When Si on N's site in wurtzite AlN [P63mc] (net spin 2 μB at charge +3 and 3 μB at charge +2) is calculated with DD-r²SCAN + one-dimensional multiphonon theory with HSE06 coupling (remark: one charge is never the lowest (negative U); the spin is unsure; one vibration describes it poorly; the repulsion is overstated; such values missed their lab check badly, and real capture can be far faster), the direct multiphonon hole capture cross-section at 300 K, charge state +2 is 1e-19 cm².
We ran DD-r²SCAN + one-dimensional multiphonon theory with HSE06 coupling on the point defect Re(Zr) in m-ZrO₂ (spin-polarized, total moment 1 μB at charge state -2 and 0 μB at charge state -3) (remark: one charge is never the lowest (negative U); the spin is unsure; one vibration describes it poorly; such values missed their lab check badly, and real capture can be far faster) and found that its direct NMP electron capture cross section, 300 K, charge state -2 is 8e-19 cm².